Simulation summary

At the ωB97M-V/SMD//B3LYP-D4 with 12 explicit outer waters level, the formation of [Fe(C$_6$H$_4$NO$_2$)(H$_2$O)$_4$]²⁺ and 2 H$_2$O from [Fe(H$_2$O)$_6$]³⁺ and C$_6$H$_4$NO$_2$⁻ in aqueous solution (ligand, in any protonation state: picolinate) (remark: this method missed its lab check; the method's mean absolute error on like measurements is 1.8 log units) shows a log10 of the binding constant at 25 °C of 9.2 and a standard Gibbs energy of reaction at 25 °C of -52.2 kJ/mol.
At the ωB97M-V/SMD//B3LYP-D4 level, the aqueous reaction H2O + Si(OH)2(GeH3)2 → Si(OH)3(GeH3) + GeH4 (undissociated molecules at 1 mol/L in pure water, no explicit solvent) (remark: checked against only a few measurements) shows a Gibbs energy of reaction at 25 °C of -110.1 kJ/mol and an electronic energy of reaction of -93.9 kJ/mol.
At the r2SCAN on r2SCAN+rVV10 geometries level, intact adsorbed acetic acid on bare Co(0001) slab (coverage = 1.19/nm2) shows a work function with the adsorbate of 3.75 eV.
At the hybrid DFT (HSE06) level, an O vacancy holding one H (charge 0; as H on metal; the missing O was bonded to 2 In and 1 Ga; nearest metals Ga at 1.8 Å, In at 2.2 Å, In at 2.4 Å, Ga at 3.3 Å and Zn at 3.3 Å) in low-density a-InGaZnO$_4$ model with ρ = 4.75 g·cm⁻³ (remark: not checked against measurements; a learned potential made the glass; it may ionize in a larger cell) shows an energy relative to the mean of the two neighbouring charge states (positive if this form is never stable) of 0.60 eV.
According to r2SCAN+rVV10, the 180° domain wall on (10-10) in wurtzite Al0.833Mg0.083Ti0.083N (the zigzag inversion boundary IDB*, one random arrangement of 216 sites) has a mean bond length of Al (inside a domain) of 1.895 Å, a mean bond length of Mg (inside a domain) of 2.041 Å, a mean bond length of Ti (inside a domain) of 1.924 Å, a mean bond length of Al (at the wall) of 1.889 Å, a mean bond length of Mg (at the wall) of 2.045 Å and a mean bond length of Ti (at the wall) of 1.924 Å.
At the PBE0-D3(BJ) level, the gas-phase reaction SiMe2(OMe)2 + HF → SiMeF(OMe)2 + CH4 shows a magnitude of the transition state's imaginary frequency of 834 cm-1, a F-H distance in the transition state (breaking bond) of 1.223 Å, a Si-C distance in the transition state (breaking bond) of 2.134 Å, a C-H distance in the transition state (forming bond) of 1.299 Å and a Si-F distance in the transition state (forming bond) of 2.046 Å.
According to DD-r2SCAN, an interstitial Cd atom (Cd$_{i}$) in c-Si (spin state with total moment 1 μB for defect charge +1 and 0 μB for defect charge 0, metastable form of the defect at charge +1) (remark: one charge is never the lowest (negative U)) has a mass-weighted displacement ΔQ between the charge states (+1/0) of 15.26 amu^½ Å and a largest displacement of an atom between the charge states (+1/0) of 1.38 Å.
At the HSE06 + Boltzmann transport with a constant mean free path level, Ca$_2$Os$_3$B$_5$ in C2, #5 (r²SCAN geometry, b < c < a setting) (remark: not checked against measurements) shows a transverse orbital magnetoresistance Δρ/ρ (averaged over three axes, with field times mean free path at 100 T nm) of 0.67 %, a transverse orbital magnetoresistance Δρ/ρ (averaged over three axes, with field times mean free path at 1000 T nm) of 23 %, a longitudinal orbital magnetoresistance Δρ/ρ (averaged over three axes, with field times mean free path at 100 T nm) of 0.58 % and a longitudinal orbital magnetoresistance Δρ/ρ (averaged over three axes, with field times mean free path at 1000 T nm) of 25 %.
At the DFT-PBEsol level, BaAl$_2$Ge$_2$ in Pnma, #62 (at the r2SCAN equilibrium geometry, lattice constants ordered b < a < c) shows a ballistic conductance per area (across the (111) plane) of 0.0757 ×10¹⁵ S/m².
At the RPBE ΔSCF on r2SCAN+rVV10 geometries level, a Br atom (in BBr2; bonded to B, and to Cu of the surface) of reacted BBr3 (split into BBr2 (on Cu) and Br (on Cu)) on bare Cu(111) slab (coverage = 1.14/nm2) (remark: not checked against measurements; other products may be lower) shows a core-level Br 3d5/2 binding-energy shift (relative to Br bonded to B in gaseous BBr3, after adding the adsorbate-free surface's work function) of -2.69 eV.
According to r2SCAN+rVV10, CH$_4$(ads) on bare β-phase Si$_3$N$_4$(0001) (coverage 0.67 per nm², reacted: split into CH3 (on Si) and H (on N), 1 C-H bond opened) (remark: not checked against measurements; the surface is metastable, as it has a lower form; other products may be lower) has a reactive adsorption energy from the gas (negative if exothermic) of -1.89 eV.
At the RPBE//rev-vdW-DF2 level, the surface reaction NH$_2$(ads) + O(ads) → NH(ads) + OH(ads) on Ru(10$\bar{1}$5) shows an activation barrier from the separately adsorbed reactants of 1.71 eV.
According to DFT (r2SCAN), an interstitial Mg atom (Mg$_{i}$) in β-SiC (lowest-energy structure on the migration pathway) (remark: not checked against measurements) has an isotropic principal value of the elastic dipole (positive if it expands the crystal) (charge +2, Fermi level at the valence band top) of 19.2 eV.
According to r2SCAN+rVV10, 12.5% Ce-substituted polar orthorhombic HfO$_2$ (Pca21) with layer-by-layer dopant filling of adjacent cation planes normal to a (Hf$_{28}$Ce$_4$O$_{64}$ periodic cell, no epitaxial constraint, relaxed lattice) has a density of 10.021 g/cm³ and an effective polar phonon frequency of 295 cm-1.
At the r2SCAN+rVV10//rev-vdW-DF2 level, the reaction Mo(C6H6)(CO)3* → Mo(cyclo[CCHCHCHCHCH])(CO)3* + H* on Mo(110) precovered with 11.4 O per nm² (lateral cell area: 1.75 nm²) (remark: the same calculation in rev-vdW-DF2 missed its lab check on clean surfaces' barriers; the layer rearranges into a higher form than its reference, and a lower one may exist; the layer has a lower arrangement that the search missed) shows an activation barrier from the adsorbed reactant of 1.98 eV.
According to PBEsol (partly with r2SCAN force constants) + T-matrix and Boltzmann transport, Li on Zn's site in wurtzite ZnO in P63mc (charge -1, no free-carrier scattering, 1e20 defects/cm³) (remark: the same calculation in r2SCAN missed its lab check on dopants that give free carriers; the longest shear waves are probably too slow) has a mean phonon-defect scattering rate from the mass change alone (0.5 THz) of 0.0097 ns⁻¹ and a mean phonon-defect scattering rate from the mass change alone (1 THz) of 0.14 ns⁻¹.